Computed values

| Formula | Space group | Case | Theory | E_vac − E_VBM [eV] |
|---|---|---|---|---|
| GeSiN2O(001) surface | No. 4 | 14.4 Å slab | PBEsol | 6.53 |
| CaHBr | No. 129 | ultrathin sheet, 2 ML | PBE+D3 | 6.87 |
| orthorhombic ZnAs(010) surface | - | 3.7 Å slab | vdW-DF2 | 4.88 |
| Al2GaInN4(100) surface | No. 82 | 9.0 Å slab | PBE0@PBE | 5.95 |